Compound & Symmetry & Theory & Result \\
\hline
Li3GdP2 & P-3m1 & DFT (r2SCAN) & effective mass of holes in the a–b plane 1.4 m_0; m$_{h}$* along c 0.20 m_0 \\
AgPbCl3 & Cm & r2SCAN+rVV10 & chlorine 3p band centre (filled states only, valence band top at zero) -2.71 eV \\